formula & space group & functional & result \\
\hline
La1 N1 Ru2 Sb1 & Cmcm, #63 & r2SCAN & mean Bader atomic volume of lanthanum 20.6 Å3; mean Bader atomic volume of ruthenium 18.5 Å3; mean Bader atomic volume of antimony 20.7 Å3; mean Bader atomic volume of nitrogen 11.9 Å3 \\
Ca6 Mg7 & R-3m, #166 & r2SCAN & incompressibility 28 GPa \\
Ge1 V1 & Cmcm, #63 & r2SCAN & C11 196 GPa; C12 87.9 GPa; C13 67.5 GPa; C22 278 GPa; C23 9.5 GPa; C33 257 GPa \\
La5PtIn2 & Pbam & r2SCAN & per-atom electron population of the occupied La(5d) states 2.1; DOS-weighted average of E − EF over occupied La 5d states -1.51 eV; per-atom electron population of the occupied La(4f) states 0.1; DOS-weighted average of E − EF over occupied La 4f states -1.36 eV; per-atom electron population of the occupied Pt(5d) states 8.8; DOS-weighted average of E − EF over occupied Pt 5d states -3.80 eV \\
MgIr2Ga3 & Cmmm & r2SCAN & partial DOS of Ir 5d states at EF per eV and Ir atom 0.29; partial DOS of Ga 4s states at EF per eV and Ga atom 0.020; partial DOS of Ga 4p states at EF per eV and Ga atom 0.23 \\
Ga12 In1 Mg3 & P4/mmm, #123 & r2SCAN & partial DOS of In 5s states at EF per eV and In atom 0.16; partial DOS of In 5p states at EF per eV and In atom 0.20; partial DOS of Ga 4s states at EF per eV and Ga atom 0.11; partial DOS of Ga 4p states at EF per eV and Ga atom 0.27 \\
SnNb2Te4 & P21/c & r2SCAN+rVV10 & C46 2.0 GPa \\
Ni8 Y3 Zn1 & R3m, #160 & r2SCAN & shortest Ni–Ni distance 2.43 angstrom; shortest Ni–Zn bond length 2.74 angstrom; shortest Y–Ni bond length 2.76 angstrom \\